Simulation summary

slab model of the orthorhombic Pca21 ZrO2 (101) surface (free-standing, 8 cation layers), polar axis along c, 1 H2O adsorbed on each surface per 37 Å² cell by r2SCAN+rVV10 (remark: not checked against measurements; the bare film is only metastable; it may have no barrier to the lower form; sensitive to the arrangement of H; only metastable) -> change in ionisation energy from the bare film (from the bulk band edge, mean of both faces) 0.19 eV
a free-standing (101) film of 8 cation layers cut from polar orthorhombic (Pca21) HfO2, polar axis c, with 1 × (O²⁻ added on the positive face and O²⁻ taken off on the negative face) per 36 Å² cell by one-shot HSE06 on r2SCAN+rVV10 orbitals and geometries (remark: not checked against measurements; the bare film is only metastable) -> change in ionisation energy from the bare film (from the bulk band edge, mean of both faces) -0.65 eV
a free-standing (110) film of 6 cation layers cut from tetragonal (P42/nmc) Hf0.5Zr0.5O2, indexed on a 3.6 × 3.6 × 5.2 Å cell, Hf and Zr in alternate planes, with 1 H2O taken up on each face per 26 Å² cell by HSE06 on r2SCAN+rVV10 geometries (remark: not checked against measurements; the bare film is only metastable; it may have no barrier to the lower form; sensitive to the arrangement of H; only metastable) -> change in ionisation energy from the bare film (from the bulk band edge, mean of both faces) -0.98 eV